- the reactant complex of the gas-phase protolysis Ta(CH3)3Cl2 + N2H4 → Ta(NH2NH)(CH3)2Cl2 + CH4, singlet: PW6B95-D3(BJ)//ωB97X-D3(BJ) (remark: not checked against measurements) relative enthalpy ΔH at 298 K (isolated reactants taken as zero) -58.7 kJ mol⁻¹
- intermediate of the gas-phase insertion Ru(CH3)Cp(CO)2 + SiF2 → Ru(SiF2CH3)Cp(CO)2, singlet, with both the old and the new bonds: r2SCAN-D4//ωB97X-D3(BJ) (ωB97X-V for some structures) (remark: not checked against measurements) relative enthalpy ΔH at 298 K (isolated reactants taken as zero) 1.8 kJ mol⁻¹
- reactant complex of the gas-phase ligand exchange PtH(CH3)(cod) + BH3 → PtH2(cod) + BH2CH3, singlet; cod: 1,5-cyclooctadiene: PBE0-D3(BJ)//ωB97X-D3(BJ) (remark: not checked against measurements) relative enthalpy ΔH at 298 K (isolated reactants taken as zero) -129.2 kJ mol⁻¹
- reactant complex of the gas-phase reaction MoH2Cp2 + SiF(OH)(OSiH3)2 → MoH(OSiF(OSiH3)2)Cp2 + H2, singlet; second reactant: a molecular model of a silanol beside a fluoride; surface modeled: silica: PBE0-D3(BJ)//ωB97X-D3(BJ) (remark: not checked against measurements) relative enthalpy ΔH at 298 K (isolated reactants taken as zero) -50.3 kJ mol⁻¹
- post-reaction adduct of the vapor-phase protonolysis Sb(N(CH$_3$)$_2$)3 + CH$_3$OH → Sb(N(CH$_3$)$_2$)2(CH$_3$O) + HN(CH$_3$)$_2$, singlet: ωB97M-V//ωB97X-D3(BJ) (remark: not checked against measurements) relative enthalpy ΔH at 298 K (isolated reactants taken as zero) -61.5 kJ mol⁻¹
- product adduct in the gas-phase ligand-exchange reaction of SiH$_2$ClCH$_3$ with Al(CH$_3$)$_3$ to give SiH$_2$(CH$_3$)$_2$ and Al(CH$_3$)$_2$Cl, singlet: ωB97M-V//ωB97X-D3(BJ) (remark: not checked against measurements) relative enthalpy ΔH at 298 K (isolated reactants taken as zero) -106.7 kJ mol⁻¹
- the product complex of the gas-phase abstraction MoOCl3 + SiCl3 → MoOCl2 + SiCl4, triplet: ωB97M-V//ωB97X-D3(BJ) (remark: not checked against measurements) relative enthalpy ΔH at 298 K (isolated reactants taken as zero) -167.2 kJ mol⁻¹
- the reactant complex of the gas-phase ligand exchange In(CH3)Cl2 + Al(CH3)3 → In(CH3)2Cl + Al(CH3)2Cl, singlet: r2SCAN-D4//ωB97X-D3(BJ) (remark: not checked against measurements) relative enthalpy ΔH at 298 K (isolated reactants taken as zero) -37.5 kJ mol⁻¹
- product complex of the gas-phase ligand exchange Pt(CH3)2(cod) + Al(N(CH3)2)3 → Pt(N(CH3)2)(CH3)(cod) + Al(N(CH3)2)2(CH3), singlet; cod: 1,5-cyclooctadiene: PW6B95-D3(BJ)//ωB97X-D3(BJ) (remark: not checked against measurements) relative enthalpy ΔH at 298 K (isolated reactants taken as zero) -50.9 kJ mol⁻¹
- reactant complex of the gas-phase abstraction Sc(Me-amd)3 + H → Sc(CH3NC(CH3)NCH2)(Me-amd)2 + H2, doublet; Me-amd: N,N'-dimethylacetamidinate: ωB97M-V//ωB97X-D3(BJ) (remark: not checked against measurements) relative enthalpy ΔH at 298 K (isolated reactants taken as zero) 0.9 kJ mol⁻¹
- AlF$_3$···CH$_3$CH$_2$OH precursor complex on the gas-phase protolysis pathway to Al(CH$_3$CH$_2$O)F$_2$ + HF, singlet: PW6B95-D3(BJ)//ωB97X-D3(BJ) (remark: not checked against measurements) relative enthalpy ΔH at 298 K (isolated reactants taken as zero) -147.4 kJ mol⁻¹
- GeH$_2$(OH)$_2$···H$_2$O precursor complex on the gas-phase protolysis pathway to GeH(OH)$_3$ + H$_2$, singlet: PW6B95-D3(BJ)//ωB97X-D3(BJ) (remark: not checked against measurements) relative enthalpy ΔH at 298 K (isolated reactants taken as zero) -26.5 kJ mol⁻¹
- the product complex of the gas-phase ligand exchange Co(CH2CHCH2)(CO)3 + SiH(CH3)3 → CoH(CO)3 + Si(CH2CHCH2)(CH3)3, singlet: PBE0-D3(BJ)//ωB97X-D3(BJ) (remark: not checked against measurements) relative enthalpy ΔH at 298 K (isolated reactants taken as zero) -33.1 kJ mol⁻¹
- product complex formed when MoF$_6$ is protonolyzed by CH$_3$C(O)OH in the gas phase to Mo(CH$_3$C(O)O)F$_5$ and HF, singlet: PBE0-D3(BJ)//ωB97X-D3(BJ) (remark: not checked against measurements) relative enthalpy ΔH at 298 K (isolated reactants taken as zero) 4.8 kJ mol⁻¹
- HfI$_4$···PH$_3$ precursor complex on the gas-phase protolysis pathway to Hf(PH$_2$)I$_3$ + HI, singlet: PW6B95-D3(BJ)//ωB97X-D3(BJ) (remark: not checked against measurements) relative enthalpy ΔH at 298 K (isolated reactants taken as zero) -50.3 kJ mol⁻¹
- reactant adduct in the vapor-phase ligand-exchange step SiBr$_4$ + AlI$_3$ → SiBr$_3$I + AlBrI$_2$, singlet: ωB97M-V//ωB97X-D3(BJ) (remark: not checked against measurements) relative enthalpy ΔH at 298 K (isolated reactants taken as zero) -27.1 kJ mol⁻¹